compound  case  method  remark  estimated residual outward kinetic energy of Mo after escape, for a recoil energy of 7.634 eV [eV]  estimated residual outward kinetic energy of Mo after escape, for a recoil energy of 10.94 eV [eV]
pristine Mo(100) after an uptake of 10.1 N atoms nm⁻²  recoil ejection of Mo from the surface, outward normal kick, Mo site with 9 Mo-Mo and 4 Mo-N bonds to the surface, 0.25 Å down from the uppermost atom, 0.79 nm² surface cell at 0 K  r2SCAN molecular dynamics  not checked against measurements  0.23  3.49